## CH2* on Mo(110) with C5H5 preadsorbed at 2.3 nm⁻², lateral cell area: 1.75 nm²
rev-vdW-DF2 results
remark: this method missed its lab check on clean surfaces
formation energy ΔEf with respect to gaseous CH4 and H2: 0.24 eV

## aqueous-phase Si–N bond cleavage of Si(SiH3)3–NHSiH3 (Si-rich nitride cluster) by H3PO4, direct reaction in 1 M etchant without forming an adduct, 3 extra explicit solvent waters
LC-ωPBE-D3(BJ)/SMD//B3LYP-D4 results
remark: this method missed its lab check
free energy of the pre-reaction complex with respect to the isolated reactants at 25 °C: 21.0 kJ mol⁻¹
ΔGPC relative to isolated reactants (T = 25 °C): -26.4 kJ mol⁻¹

## amorphous In-Zn oxide (In:Zn = 1:1), O atom (bonded to 3 In and 1 Zn; 2.45 Å from the defect) at interstitial H (charge -1; as H on metal; nearest metals Zn at 1.6 Å, Zn at 1.7 Å, In at 3.3 Å, Zn at 3.5 Å and In at 3.6 Å)
HSE06 on r2SCAN geometries results
remark: such values missed their lab check; a learned potential made the glass; usually not the lowest form at this charge
electric quadrupole coupling constant C_Q of the O-17 nucleus: 1.42 MHz

## amorphous InGaO_x (In/Ga = 2/1), In atom (neighbours O at 2.08, 2.13, 2.16 and 2.20 Å; H at 1.99 Å; nearest metal Ga at 3.04 Å; 1.99 Å from the defect) at an O vacancy holding one H (charge +1; as H on metal; the missing O was bonded to 4 In; nearest metals In at 2.1 Å, In at 2.1 Å, In at 2.4 Å, In at 2.5 Å and Ga at 3.4 Å)
LAK on r2SCAN geometries results
remark: such values missed their lab check, which had only other elements; a learned potential made the glass
indium-115 quadrupolar coupling C_Q: -251 MHz
electric field gradient asymmetry parameter: 0.21

## α-cristobalite SiO2(101) with 4.9 single silanols per nm², band of the Ru-C stretch of CH bonded to two C and Ru (one mode per cell) at the reacting site before the step O-Ru(C5H5)* + H2O → O-Ru(OH)* + CpH (earlier: RuCp2 binds at O-H and loses Cp as CpH), 1.6 nm² cell
r2SCAN+rVV10 results
remark: such values missed their lab check in r2SCAN+rVV10; less sure, as it couples to atoms that were held
harmonic frequency: 457 cm^-1
vibrational wavenumber in the harmonic approximation with hydrogen exchanged for deuterium: 431 cm^-1

## clean (100) surface of MgO, Ti atom (in Cl3Ti; bonded to 3 Cl, and to 2 O of the surface) of the adsorbed product of the step TiCl4 → TiCl3* + Cl*, adsorbate coverage of 0.71 per nm²
r2SCAN on r2SCAN+rVV10 geometries results
remark: the product may have lower forms; less sure, as electrons probably drifted into a level that the hole pulls down
final-state partial charge on Ti from Bader analysis, including the charge of the core hole: 1.78 e
extra electrons in the adsorbate's Bader volumes with the core hole relative to the ground state (overestimate of charge transfer): 0.57

## wurtzite ZnO [P63mc, no. 186], gallium–vacancy defect pair (Ga_Zn–Vac_Zn), most favourable atomic arrangement for each defect charge
DD-r2SCAN results
remark: not checked against measurements
ΔV_rel (q = -1, EF = EV): 0.0 Å^3
relaxation volume of the defect with charge -1, electron chemical potential at the CBM: -2.5 Å^3
strain derivative of the defect formation energy, dE_f/dε, for biaxial tension in the (001) plane, q = -1, EF at the VBM: -14 meV/%
first derivative of the defect formation energy with respect to tensile strain, [100] uniaxial stress, q = -1, Fermi level pinned at the top of the valence band: -4 meV/%

## ordered In0.25Al0.75P [P-43m, no. 215], manganese atom occupying an indium lattice site, alloy with ordered site occupancies
HSE06 results
remark: this method missed its lab check
highest stable charge q: 1 e
lower limit of the stable charge states: -1 e

## P substituted on the Cu sublattice at the Al-terminated θ-CuAl2(001) ‖ Ta-terminated WC-type TaN(0001) coincidence interface, 1 solute per 1.08 nm², 3:15 surface unit cell match, twist angle 15°, TaN strain 0.1% and -3.7%
r²SCAN results
remark: not checked against measurements; an idealized interface, with no sites tried inside the TaN; the fracture surfaces are metastable; a lower, rearranged form isn't counted; may depend strongly on the coverage; the host has moments that may be an artifact; the conductor would break within itself first
surface segregation energy of a substitutional solute from bulk CuAl2 onto the CuAl2 fracture surface (< 0 when bound): -1.79 eV

## amorphous In-Ga-Zn-O (In:Ga:Zn = 1:2:1), In atom (bonded to 5 O; 3.60 Å from the defect) at an O vacancy holding one H (charge -1; as H on metal; the missing O was bonded to 2 Ga and 1 Zn; nearest metals Ga at 1.4 Å, Ga at 2.1 Å, Zn at 2.6 Å, Ga at 2.9 Å and Ga at 3.1 Å)
LAK on r2SCAN geometries results
remark: such values missed their lab check, which had only other elements; a learned potential made the glass; it may ionize in a larger cell; metals trap two of the electrons, and in HSE06 such forms are almost never as stable as charge +1
indium-115 quadrupolar coupling C_Q: -94 MHz

## SiH3N(CH3)2* → SiH2N(CH3)2* + H* on Cl-precovered, Si-terminated tetragonal WSi2(112) (8.0 Cl/nm²), lateral cell area: 1.24 nm²
harmonic transition-state theory on r2SCAN+rVV10//rev-vdW-DF2 results
remark: the same calculation in rev-vdW-DF2 missed its lab check on clean surfaces' barriers; the surface itself rearranges; the layer has a lower arrangement that the search missed; may include a further rebuilding of the surface; may be too fast, as any rise to the separated fragments isn't counted
200 °C forward rate constant, log10(k/s⁻¹): -5.1
300 °C forward rate constant, log10(k/s⁻¹): -2.3
400 °C forward rate constant, log10(k/s⁻¹): -0.2

## rutile SnO2, yttrium atom occupying a tin lattice site, total spin moment of 1 μB in the 0 charge state and 0 μB in the -1 charge state
DD-r2SCAN results
remark: such values missed their lab check
effective phonon energy ħΩ in charge state 0, along the 0/-1 configuration coordinate: 26 meV
E(q = -1, Req of q = 0) − E(q = -1, Req of q = -1): 1.39 eV
S (q = -1, from the q = 0 geometry): 40
effective phonon energy ħΩ in charge state -1, along the 0/-1 configuration coordinate: 30 meV
luminescence band width at 0 K for capture of an electron by the defect with charge 0: 0.54 eV

## an extra Ru atom in amorphous La2Hf2O7, charge -1, Fermi level at mid-gap, mean over cells' lowest sites
r²SCAN results
remark: not checked against measurements; a learned potential made the glass
E_sol (ref. bulk Ru): 4.11 eV
solution energy referenced to the isolated Ru atom: -2.17 eV

## c-In2O3, molybdenum–nitrogen defect pair (Mo_In–N_O), most favourable atomic arrangement for each defect charge
r²SCAN results
remark: not checked against measurements
ΔV_rel (q = +1, EF = EV): -3.4 Å^3
relaxation volume of the defect with charge +1, electron chemical potential at the CBM: 2.0 Å^3

## reaction Hf(cyclo[CCHCHCHCH])Cl* → HfCl* + cyclo[CCHCHCHCH]* on Hf/N-terminated HfN(100)
RPBE//rev-vdW-DF2 results
remark: this method puts whole depositions too far uphill
ΔE_rxn (species adsorbed separately): 2.06 eV

## TS of the protolysis BBr3(g) + HN(CH3)2(g) → BBr2N(CH3)2(g) + HBr(g), on the singlet potential energy surface
ωB97X-D3(BJ) results
r(B–Br) for the bond being broken: 3.00 Å
Mayer bond order of the scissile boron–bromine bond: 0.25
r(H–N) for the bond being broken: 1.14 Å
Mayer bond order of the scissile hydrogen–nitrogen bond: 0.58
forming B–N bond length: 1.51 Å
Mayer bond order between the bond-forming B and N atoms: 1.01

## substitutional In on the P site near the In-terminated InP(001) surface covered with Al2O3, 7.8 Å into the InP from interface 2, the lower cation-terminated (001) face of InP against Al2O3, at a site bonded to 4 In
HSE06 results
remark: one site in one model
net spin moment, q = +3: 1 μB
length of the shortest bond formed by the In atom, with P, charge state +3: 2.866 Å
IAO-based partial atomic charge on In at total charge +3: 0.19 e
peak single-atom spin from Hirshfeld population analysis, on In, in the +3 charge state: 0.26 μB

## ordered Hf0.5Zr0.5O2 [Pc, no. 7], magnesium–tungsten defect pair (Mg_Hf–W_Hf), polar orthorhombic phase, Hf and Zr in alternate (001) planes, charge -1, spin 1/2, about C1 symmetry, nucleus: Mg with 6 O at 2.07 to 2.26 Å, part of the defect, 3.64 Å from the atom with the most spin
DD-PBE0 on HSE06 geometries results
net spin within the atom's Voronoi cell: 0.000 electrons

## Si-O bond breaking by H2O in the water-solvated SiF3-OSi(OH)3 cluster model of SiO2, microsolvated with 1 extra H2O, in neat H2O, associative (via adduct)
DLPNO-CCSD(T)/CBS//B3LYP-D4 plus ωB97M-V/SMD solvation results
remark: this method missed its lab check; the vibrations don't confirm a saddle
activation free energy at 25 °C (largest rise from the reactants or any earlier minimum): 62.9 kJ mol⁻¹
per-bond log10 TST rate (rate in s⁻¹) in water alone at T = 25 °C: 1.8

## unsupported 6-cation-layer HfO2 (-111) slab cleaved from the monoclinic P21/c phase, with 2 H2O taken up on each face, doped with 1 Al for Hf and 1 interstitial H per 44 Å² cell, dopants in the middle layers
one-shot HSE06 on r2SCAN+rVV10 orbitals and geometries results
remark: not checked against measurements; sensitive to the arrangement of H; the k-mesh can miss a band edge
ionisation potential referenced to the higher of the two faces' vacuum levels: 7.26 eV
surface ionization potential on the side where the vacuum level lies lower: 7.03 eV
electron affinity referenced to the higher of the slab's two vacuum levels: 1.52 eV
electron affinity (EA) on the lower-vacuum-level side: 1.29 eV
calculated bandgap energy (counting any surface states): 5.74 eV

## sphalerite ZnTe, titanium atom occupying a zinc lattice site, most favourable atomic arrangement for each defect charge
DD-r2SCAN results
remark: not checked against measurements
ΔV_rel (q = +1, EF = EV): 13.0 Å^3
relaxation volume of the defect with charge +1, electron chemical potential at the CBM: 29.9 Å^3
lowest (most negative or least positive) strain derivative of the formation energy among defect orientations, (001) biaxial tension, charge state +1, Fermi level at the valence band maximum: -44 meV/%
biaxial strain coefficient of the defect formation energy ((001) plane, tensile positive), highest value over all orientations, charge state +1, Fermi energy at the valence-band edge: -25 meV/%
strain derivative of the defect formation energy for uniaxial stress along [110] (tensile strain positive), charge state +1, EF at the VBM, minimum over defect orientations: -22 meV/%
upper limit over orientations of the formation energy vs. tensile strain slope, uniaxial stress along [110], charge +1, Fermi energy at the valence band edge: -13 meV/%

## HfO2(-111) (monoclinic, clean surface), F atom (in F5W; bonded to W, and to Hf of the surface; F-W 1.98 Å, F-surface Hf 2.17 Å) of the adsorbed product of the step WF6 → WF5* + F*, adsorbate coverage of 0.76 per nm²
HSE06 ΔSCF on r2SCAN+rVV10 geometries results
remark: its lab check passed, but had no case like this; the product may have lower forms
binding energy Eb of the fluorine 1s level with respect to the vacuum level of the surface without adsorbates (calibrated to one measured line): 691.09 eV

## gas-phase dissociation FeCpMe(CO)2⁻ → FeCp(CO)2 + CH3⁻
ωB97M-V//ωB97X-D3(BJ) results
remark: not checked against measurements; the double hybrid and the other functionals disagree
fragmentation energy at 0 K: 1.99 eV

## regular silicon–oxygen bond near the interface of SiO2 on GaN(1-100), 1.3 Å into the amorphous SiO2 from interface 1, total charge 0, reaction: Si-O + H2O → Si-OH + H-O
r2SCAN+rVV10 results
remark: one path at one site in one model; the bonds that change differ from those named; may include a change elsewhere in the stack; not checked against measurements
ΔEIS vs. neutral site + H2O(g): -0.39 eV
ΔETS vs. neutral site + H2O(g): 1.75 eV
EFS relative to neutral site + H2O(g): -0.72 eV

## the reaction MoCl5* + SiI3* → MoCl4* + SiClI3* on Si-terminated Mo5Si3(110)
optB88-vdW//rev-vdW-DF2 results
remark: the same calculation in rev-vdW-DF2 missed its lab check; the saddle has no imaginary mode on a rigid slab; further bonds break past the saddle
Ea relative to separately adsorbed reactants: 0.91 eV

## Ru grain-boundary diffusion in fcc Rh along the Σ5 (210)[001] symmetric tilt boundary
r²SCAN results
remark: this method missed its lab check; not relaxed in its magnetic state
activation energy difference relative to bulk diffusion, along the easiest direction: -1.76 eV
Qgb,min − Q_bulk + E_seg: -1.82 eV

## splitting of surface-bound SiH2CH2CHCH2 into surface-bound SiHCH2CHCH2 and one hydrogen adatom on the nickel/silicon-terminated (010) face of NiSi (b the shortest axis, c the longest)
r2SCAN+rVV10//rev-vdW-DF2 results
remark: the same calculation in rev-vdW-DF2 missed its lab check
reaction barrier measured from the adsorbed reactant: 0.25 eV

## polar orthorhombic (Pca21) Hf0.5Zr0.5O2 with N on 3.12% of the anion sites and compensating vacancies on 1.56% of the O sites, (111) film at 0% biaxial strain, one quasi-random Hf16Zr16O61N2 cell, uniform polarization reversal with oxygen crossing the cation planes, through Pbcm
LDA results
remark: not checked against measurements
energy barrier for polarization reversal: 166.1 meV per formula unit
energy difference between the reversed and initial states at fixed dopant positions: 16.9 meV per formula unit
spontaneous polarisation along c, taken as half the switched charge: 67.1 μC/cm²

## reaction Br2 + SiH(OSiH3)3 → HBr + SiBr(OSiH3)3 in aqueous solution, 1 mol dm⁻³ in pure water, undissociated forms, no explicit solvent
PBE0-D3(BJ)/SMD//B3LYP-D4 results
remark: checked against only a few measurements
G(products) − G(reactants) at 25 °C: -194.6 kJ mol⁻¹

## MoOF4 + Al(C2H5)3 → MoO(C2H5)F3 + Al(C2H5)2F TS (ligand exchange, gas phase), singlet pathway, elementary step 2 of 2
ωB97X-D3(BJ) results
absolute frequency of the imaginary mode: 64 cm^-1
Σq_Hirshfeld (atoms of reactant 1): -0.18 e

## the reaction CH3OH* → CH3O* + H* on Ru(0001) precovered with 1.9 chd per nm², 1.59 nm² cell, chd: 1,3-cyclohexadiene
harmonic transition-state theory on RPBE//rev-vdW-DF2 results
remark: any barrier to entering the layer is left out
common logarithm of the reaction probability per surface collision from the gas phase at 300 °C, layer blocking not included: -9.1

## hexagonal GaN, aluminum–nitrogen defect pair (Al_Ga–N_i), charge +3, C3v symmetry, local vibrational mode: the 5th highest of 6, in a phonon gap
r²SCAN results
remark: its lab check passed, but had no case like this
harmonic wavenumber shift Δν for ¹⁵N-for-¹⁴N substitution at the defect's nitrogen atom: -0.9 cm^-1
ν_harm(¹⁵N) − ν_harm(¹⁴N) for substitution of one N at a distance of 2.18 Å from the defect Al: -8.8 cm^-1